LiSn2As2 (R-3m), (11-20) surface, 4.0 Å film / r2SCAN meta-GGA (remark: doubtful: it includes the strain energy of another functional's geometry) / γ$_{surf}$: 0.61 J/m2
TiZrSeSO4, ultrathin sheet / DFT (PBEsol) / calculated E$_g$: 0.65 eV
ordered In$_{0.5}$Ga$_{0.5}$P (P3m1), (11$\bar{2}$0)-oriented surface, 10.0-Å-thick slab / LAK (remark: doubtful: it includes the strain energy of another functional's geometry) / γ$_{surf}$: 0.65 J/m2
Cs$_2$PdBr$_4$ (cesium tetrabromopalladate(II)) (P4/mmm), substitutional Se on the Br site (Se$_{\mathrm{Br}}$), sublattice concentration 1/16 / SCAN / total spin moment m$_s$ of the cell: 1 Bohr magnetons / maximum spin magnetic moment on a single atom: 0.494 Bohr magnetons
K$_3$Li$_3$PAs (R3m), substitutional Sn on the As site (Sn$_{\mathrm{As}}$), sublattice concentration 1/4 / HSE06 hybrid DFT / calculated highest occupied to lowest unoccupied eigenvalue gap: 0.603 eV / total spin moment m$_s$ of the cell: 1 Bohr magnetons / maximum spin magnetic moment on a single atom: 0.407 Bohr magnetons
Ca2ZnN2 (I4/mmm), neutral H interstitial, 25-atom cell, from the pure elements / SevenNet-l3i5 (machine-learned potential) / formation energy: -0.55 eV
InAlO3 (R32) / SevenNet-0 (machine-learned potential) / G$_H$: 74.65 GPa / Hill-averaged Young's modulus: 196.7 GPa / elastic stiffness c11: 305.8 GPa / elastic stiffness c12: 154.1 GPa / elastic stiffness c13: 111.6 GPa / elastic stiffness c33: 261.7 GPa
Cu2PBr (R3m), (11-20) surface, 7.3 Å film / DFT (PBE) (remark: doubtful: the cells may differ in a second way, such as a distortion that only some of them made, so their differences needn't come from the stated change) / average nearest-neighbor distance: 2.261 Å / film thickness (nucleus to nucleus): 7.007 Å / minimum nearest-neighbour distance: 2.197 Å
SnGe (F-43m), (110) surface, 4.4 Å film, hydrogen-capped / PET-OMAD-S (machine-learned potential) / surface formation energy with respect to the bulk and H$_2$ molecules: 0.401 J/m2
Ge4Se3S (R3m) / GLLB-SC / CBM effective mass: 0.25 m_0
AuH$_4$CoO$_4$ (P$\bar{1}$), 2D sheet, 1 monolayer / r2SCAN+rVV10 (remark: doubtful: the cells may differ in a second way, such as a distortion that only some of them made, so their differences needn't come from the stated change) / calculated E$_g$: 0.72 eV
hafnium titanium vanadium nitride (HfTiVN$_3$) (P3m1), neutral antisite Ti on the Hf sublattice (Ti$_{\mathrm{Hf}}$), 24-atom supercell / DFT-LDA / density of electronic states g(E) within roughly 0.4 eV on either side of the Fermi level: 0.470 states/eV per atom
ordered Mg$_{0.4}$Zn$_{0.6}$O (I$\bar{4}$m2), neutral Zn vacancy defect (Vac$_{\mathrm{Zn}}$) (site 1 of 2), 50-atom supercell / DFT (PBEsol) / average outward displacement of the defect's nearest neighbors: 0.221 Å / maximum atomic displacement in the host lattice: 0.235 Å
intermetallic LuIn$_3$ (Pm$\bar{3}$m) / PET-OMAD-S (machine-learned potential) / formation energy from the elements: -0.37 eV/atom
ZnCdTeSe (Pmm2) / HSE06 hybrid DFT / calculated E$_g$: 1.38 eV
ordered In$_{0.5}$Al$_{0.5}$N (I$\bar{4}$2d) / DFT (PBE) / calculated minimum vertical band gap: 1.507 eV; vs expt.: In0.5Al0.5N (alloy, wurtzite, P63mc): optical gap = 2.56 eV (film, sputtered on sapphire, degenerate n-type 10^20-10^21 cm-3, Burstein-Moss shifted)
yttrium scandium tantalum oxide (YScTa$_2$O$_8$) (P2), substitutional W on the Ta site (W$_{\mathrm{Ta}}$) (site 1 of 2), sublattice concentration 1/4 / DFT (PBEsol) / total spin moment m$_s$ of the cell: 1 Bohr magnetons / maximum spin magnetic moment on a single atom: 0.657 Bohr magnetons
rock-salt PbSe (Fm-3m), (110) surface, 4.4 Å film / DFT (PBE) / valence band maximum below the vacuum level: 4.66 eV
ordered Sn$_{0.75}$Ge$_{0.25}$O$_2$ (Immm), neutral Sn vacancy defect (Vac$_{\mathrm{Sn}}$) (site 1 of 2), 24-atom simulation cell, with respect to the elemental phases / DFT-LDA (remark: doubtful: it includes the strain energy of another functional's geometry) / formation energy: 12.98 eV
Nb$_2$CS$_2$, substitutional N on the C site (N$_{\mathrm{C}}$) in a sheet, 14.3% N-doped / DFT (PBEsol) / work function: 5.59 eV
fcc copper, (1 1 0)-oriented surface, 10.1-Å-thick slab / EAM (force field) / γ$_{surf}$: 1.41 J/m2; vs expt.: Cu (Fm-3m): mean surface energy = 1.67 J/m² (near melting point)
cobalt nickel silicide (Co$_2$NiSi$_6$) (C2/m) / r2SCAN+rVV10 / density of electronic states g(E) within roughly 0.4 eV on either side of the Fermi level: 0.235 states/eV per atom
ordered Ga$_{0.5}$Al$_{0.5}$Bi (P3m1), (11$\bar{2}$0)-oriented surface, 8.9-Å-thick slab / r2SCAN meta-GGA / valence band maximum below the vacuum level: 4.63 eV
ordered W$_{0.75}$Mo$_{0.25}$ (Immm), (0 1 0)-oriented surface, 8.9-Å-thick slab / DFT (PBEsol) / density of electronic states g(E) within roughly 0.2 eV on either side of the Fermi level: 0.768 states/eV per atom